{"compound": "Mg4SSe3", "space_group": "I-42m", "method": "r²SCAN", "remark": "without LO-TO splitting", "highest zone-center phonon frequency [cm-1]": 327}
{"compound": "Li2HgGeS2Te2", "space_group": "Fmm2", "method": "WC", "remark": "without LO-TO splitting", "highest zone-center phonon frequency [cm-1]": 476}
{"compound": "A15 V3Al", "method": "BEEF-vdW", "remark": "doubtful; without LO-TO splitting", "highest zone-center phonon frequency [cm-1]": 351}
{"compound": "Ba2BiTaO6", "space_group": "R-3", "system": "+2% biaxial strain in the (10-10) plane", "method": "PBEsol", "remark": "without LO-TO splitting", "highest zone-center phonon frequency [cm-1]": 745}
{"compound": "Be2Si2Bi3Sb", "space_group": "C2", "method": "PET-OMAD-S (machine-learned potential)", "remark": "without LO-TO splitting", "highest zone-center phonon frequency [cm-1]": 482}
{"compound": "Nb-Pd compound NbPd", "space_group": "Pmma", "method": "HISS", "remark": "without LO-TO splitting", "highest zone-center phonon frequency [cm-1]": 224}
{"compound": "Sc3GeSe2", "space_group": "Immm", "system": "+1.5% uniaxial strain along [100]", "method": "PBEsol", "remark": "without LO-TO splitting", "highest zone-center phonon frequency [cm-1]": 257}
{"compound": "Li3TaO4 (lithium orthotantalate)", "space_group": "C2/m", "system": "+2% biaxial strain in (001), no Poisson relaxation", "method": "r²SCAN", "remark": "without LO-TO splitting", "highest zone-center phonon frequency [cm-1]": 749}
{"compound": "HfPtS3Se", "space_group": "Cm", "method": "r²SCAN+rVV10", "remark": "without LO-TO splitting", "highest zone-center phonon frequency [cm-1]": 364}
{"compound": "scandium indium selenide (ScInSe2)", "space_group": "P63/mmc", "system": "-2% (0001) biaxial strain", "method": "PBEsol", "remark": "without LO-TO splitting", "highest zone-center phonon frequency [cm-1]": 304}
{"compound": "Mg-Hf-Zr compound Mg3Hf4Zr2", "space_group": "P-1", "method": "PET-MAD-S 1.6 (machine-learned potential)", "remark": "without LO-TO splitting", "highest zone-center phonon frequency [cm-1]": 227}
{"compound": "ordered LaNiGe0.5Si0.5", "space_group": "P-6m2", "method": "LDA", "remark": "without LO-TO splitting", "highest zone-center phonon frequency [cm-1]": 325}